r2SCAN run on Sm3CoGa2 in Pnma finished: V/N = 23.9 A^3/atom
r2SCAN+rVV10 run on Ba2Bi2O2Te3 in C2/m finished: V/N = 30.0 A^3/atom
r2SCAN run on potassium hydrogen disilicate in C2/m finished: V/N = 13.7 A^3/atom
r2SCAN+rVV10 run on Cu2MgSiSeS3 in Pmn21 finished: V/N = 19.1 A^3/atom